DFT results

Calculations on a V_O–F complex near the o-Hf0.5Zr0.5O2(100)/a-Al2O3 interface (0.0 Å into the amorphous Al2O3 from interface 1) with DFT (r2SCAN) (remark: one site in one model; not checked against measurements) yield a binding energy E_b referenced to an isolated F atom, positive for a bound state, with the defect charge unchanged at +1 of 6.88 eV, a binding energy E_b referenced to an isolated F atom, positive for a bound state, with the defect charge unchanged at 0 of 6.16 eV, a binding energy E_b referenced to an isolated F atom, positive for a bound state, with the defect charge unchanged at -1 of 6.16 eV and a binding energy (positive if bound) relative to a free F atom (Fermi level at the CBM of orthorhombic Hf0.5Zr0.5O2) of 6.16 eV.
With HISS, we obtain for an N dangling bond (back-bonded to two Si atoms) with added F near the Si3N4/Si(001) interface (1.4 Å into the amorphous Si3N4 from interface 2) (remark: one site in one model; the site was built around H, so may be tight; a lower structure may be missing; not checked against measurements) a binding energy E_b referenced to an isolated F atom, positive for a bound state, with the defect charge unchanged at 0 of 2.60 eV, a binding energy relative to an isolated F atom with the Fermi level at the Si valence band maximum (positive = bound) of 2.44 eV, an E_bind (isolated F atom reference, E_F = E_V + E_g/2 of Si, > 0 if bound) of 1.74 eV and an energy required to remove F as a free atom with E_F at the bottom of the Si conduction band of 1.04 eV.
With DFT (r2SCAN), we obtain for an N dangling bond (back-bonded to two Si atoms) with added F near the Si2N2O/Si(001) interface (3.2 Å into the amorphous Si2N2O from interface 2) (remark: one site in one model; the site was built around H, so may be tight; a lower structure may be missing; not checked against measurements) a binding energy relative to an isolated F atom with the Fermi level at the Si valence band maximum (positive = bound) of 2.64 eV, an E_bind (isolated F atom reference, E_F = E_V + E_g/2 of Si, > 0 if bound) of 2.26 eV and an energy required to remove F as a free atom with E_F at the bottom of the Si conduction band of 1.88 eV.
With hybrid DFT (HSE06), we obtain for an F-containing As vacancy near the interface of Al2O3 on an In-terminated InAs(001) surface (2.0 Å into the InAs from interface 1, the upper cation-terminated (001) face of InAs against Al2O3) (remark: one site in one model; includes a wider rearrangement of the stack; the defect moves or rebonds away from this site; its depth differs with its charge; not checked against measurements) a binding energy E_b referenced to an isolated F atom, positive for a bound state, with the defect charge unchanged at +2 of 4.31 eV, a binding energy with respect to free atomic fluorine (positive if favorable) for a Fermi level at the InAs valence band edge of 3.93 eV and an E_bind(F) (isolated-atom reference, exothermic positive, E_F at midgap of InAs) of 4.05 eV.
With hybrid DFT (HSE06), we obtain for missing O atom with F added, near the boundary of amorphous Al2O3 on amorphous SiO2 (5.2 Å into the amorphous Al2O3 from interface 1) (remark: one site in one model; a nearby site is lower; a lower state of another sort isn't counted; includes a wider rearrangement of the stack; a lower structure may be missing; not checked against measurements) an E_b(F) at E_F = E_V of a-Al2O3 (vs. free F atom, E_b > 0 means bound) of 2.91 eV and an E_bind of F (isolated-atom reference, positive = stable against loss of the atom), E_F at mid-gap of amorphous Al2O3 of 5.63 eV.
With hybrid DFT (HSE06), we obtain for an N dangling bond (backed by two Ga and one Al) with added F near the interface of Si3N4 on the polar faces of Al0.25Ga0.75N (1.1 Å into the Al0.25Ga0.75N from interface 2, the N face, (000-1), of Al0.25Ga0.75N against Si3N4) (remark: one site in one model; the site was built around H, so may be tight; a lower structure may be missing; a nearby site is lower; a lower state of another sort isn't counted; not checked against measurements) a binding energy E_b referenced to an isolated F atom, positive for a bound state, with the defect charge unchanged at 0 of 2.57 eV and a binding energy with respect to free atomic fluorine (positive if favorable) for a Fermi level at the Al0.25Ga0.75N valence band edge of 2.57 eV.
Calculations on missing O atom with F added, near the boundary of amorphous La2O3 on amorphous SiO2 (6.1 Å into the amorphous La2O3 from interface 1) with hybrid DFT (HSE06) (remark: one site in one model; a nearby site is lower; a lower state of another sort isn't counted; a lower structure may be missing; not checked against measurements) yield an E_b(F) at E_F = E_V of a-La2O3 (vs. free F atom, E_b > 0 means bound) of 6.43 eV.
With DFT (r2SCAN), we obtain for a Si dangling bond (backed by three Si, a model of the Pb1 centre) with added F near the interface of interface between SiO2 and Si(001) in model 2 (1.1 Å into the Si from interface 2) (remark: one site in one model; the site was built around H, so may be tight; a lower structure may be missing; not checked against measurements) a binding energy E_b referenced to an isolated F atom, positive for a bound state, with the defect charge unchanged at 0 of 5.57 eV, a binding energy relative to an isolated F atom with the Fermi level at the Si valence band maximum (positive = bound) of 5.57 eV, an E_bind (isolated F atom reference, E_F = E_V + E_g/2 of Si, > 0 if bound) of 5.57 eV and an energy required to remove F as a free atom with E_F at the bottom of the Si conduction band of 5.57 eV.